Formula & System & Method & Remark & Result \\
\hline
the aqueous oxidation of the Si-H bond of Si(SiH3)3-H (a cluster model of silicon) by H2O2 with HF & 3 further explicit waters, etchant at 1 mol/L, its parts already together, one-step oxidation & PBE0-D3(BJ)/SMD//B3LYP-D4 & this method missed its lab check & activation free energy at 25 °C (largest rise from the reactants or any earlier minimum) 131.3 kJ/mol; log10 k (Eyring, per bond, k in s⁻¹, 25 °C, 1 M preassociated etchant) -10.2 \\
H2PO4⁻-mediated cleavage of the Si–O bond of Si(OH)2-O in cyclic Si(OH)2O(SiH2O)2, a molecular model of strained SiO2, in water & 3 further explicit waters, etchant at 1 mol/L, associative path & ωB97M-V/C-PCM//B3LYP-D4 & this method missed its lab check & activation free energy at 25 °C (largest rise from the reactants or any earlier minimum) 49.1 kJ/mol; per-bond log10 TST rate (rate in s⁻¹) for 1 M etchant at T = 25 °C 4.2 \\